Simulation summary

## antipolar Pbca phase of ZrO2 with 3.12% Te substitution on the cation sublattice, stress-free, one quasi-random Zr31TeO64 cell
r2SCAN+rVV10 results
mean Bader charge of Te: 2.48 e
mean Bader charge of Zr: 2.69 e
mean Bader charge of O: -1.34 e

## antipolar orthorhombic (Pbca) ZrO2 with Te on 6.25% of the cation sites, stress-free, one quasi-random Zr30Te2O64 cell
r2SCAN+rVV10 results
mean Bader charge of Te: 2.48 e
mean Bader charge of Zr: 2.69 e
mean Bader charge of O: -1.34 e